Simulation summary

| formula | space group | functional | result |
|---|---|---|---|
| (010)-oriented La2Pd5Cu5 surface | No. 65 | DFT-r2SCAN | surface energy 1.5 J m-2 |
| chalcopyrite MgSnAs2 | No. 122 | G0W0@r2SCAN | quasi-particle gap from single-shot GW 1.49 eV |